Calculated properties

* BeMn2O4 (Pnma), transition: Curie: r²SCAN+U fit to orders θCW (fit to energies of magnetic configurations) -57 K
* ordered ZrI₁.₂₅Br₀.₇₅ (Pm), without spin polarization: HSEsol mean atomic volume 31 Å³ per atom
* SnPbSeS (P2₁/m): hybrid DFT (HSE06) computed band gap Eg 1.0 eV
* ReRbNCl₅ (P1̄): r²SCAN+rVV10 highest magnetic moment on any atom 0.92 μ_B, volume magnetization μ0M 0.00 T, energetic preference for ferromagnetism over the lowest-lying alternative ordering -103 meV per magnetic atom